First-principles data

Q: What does HSE06 give for Cu<sub>2</sub>MgS<sub>2</sub> (R-3m, #166) (in the unit cell of MgCu<sub>2</sub>Se<sub>2</sub>)?
A: The theoretical band gap E<sub>g</sub> is 1.3 eV.

Task: estimate the r2SCAN result for As<sub>3</sub>Cs<sub>2</sub>Mg<sub>4</sub>Na<sub>2</sub>P (I4mm, #107) (under an applied pressure of 8 GPa).
Answer: a-axis lattice constant 6.015 Å, unit-cell parameter c 15.30 Å, crystallographic density D<sub>x</sub> 3.987 g/cc, mean distance to the closest neighbouring atom 2.771 Å, minimum first-shell distance around Na 3.154 Å and longest Na–neighbour distance in the first coordination sphere 3.248 Å

Q: What does HSE06 give for wurtzite aluminum nitride (P6<sub>3</sub>mc, #186) (under +1.5% shear between [0001] and [1-100])?
A: The theoretical band gap E<sub>g</sub> is 5.6 eV.
Experimentally, unstrained AlN (adamantine, P63mc) has a band gap of 6.2 eV (300 K).

Task: estimate the PBEsol result for CN<sub>3</sub>Ti<sub>4</sub> (P2/m, #10).
Answer: mean atomic volume 9 Å³ per atom

Q: What does rev-vdW-DF2 give for MgRh2In (P4/mmm)?
A: The ΔH<sub>f</sub> is -0.5 eV atom⁻¹.

Task: estimate the PET-OMAD-S (machine-learned potential) result for Ag<sub>2</sub>CdS<sub>2</sub>Se<sub>2</sub>Si (Fmm2, #42).
Answer: lowest Γ-point phonon frequency excluding acoustic modes (imaginary reported as negative) 29.02 cm⁻¹, average κ<sub>L</sub> at room temperature 0.575 W/m·K and isotropic average of the lattice thermal conductivity tensor at room temperature in the absence of isotopic disorder 0.580 W/m·K

Q: What does PET-OMat-S (machine-learned potential) give for Ni<sub>2</sub>PtW (I-4m2, #119)?
A: The Voigt–Reuss–Hill shear modulus is 81.92 GPa, the E<sub>VRH</sub> is 221.7 GPa, the C<sub>11</sub> is 300.5 GPa, the C<sub>12</sub> is 243.2 GPa, the C<sub>13</sub> is 203.8 GPa and the C<sub>33</sub> is 365.0 GPa.

Task: estimate the CHGNet 0.3.0 (machine-learned potential) result for alpha-NaFeO2-type HfN<sub>2</sub>Sr (+1% biaxial strain parallel to (0001)).
Answer: mean atomic volume 15 Å³ per atom